(101̄0)-oriented Cu₄Ti₃Si₂ surface (P6̄2m, #189), 15.7 Å film by HISS -> N(E) within ~0.2 eV of E_F 0.340 states/eV per atom